DFT results

Crystal  System  Method  Remark  Result
the gas-phase addition WOCl4 + CH3OH → W(CH3O)(OH)Cl4  -  r2SCAN-D4//ωB97X-D3(BJ) (ωB97X-V for some structures)  not checked against measurements  H(TS) − H(separated reactants) at 298 K on the singlet (S = 0) surface 40.3 kJ/mol
monoclinic HfO2(-111) hydroxylated to 2.3 bridged and 2.3 terminal OH groups/nm²  C atom (in C6H15HfN2; bonded to 3 H and C; C-C 1.53 Å) of the adsorbed product of the step O-Hf(NEtMe)3* → O-Hf(NEtMe)(NMeCHMe)* + HNEtMe (earlier: Hf(NEtMe)4 binds at O-H and loses NEtMe as HNEtMe), surface coverage 0.76 nm⁻²  HSE06 ΔSCF on r2SCAN+rVV10 geometries  not checked against measurements; the product may have lower forms  C 1s CLS (ref.: C bonded to 3 H and 1 C in gaseous Hf(NMeEt)4) 0.36 eV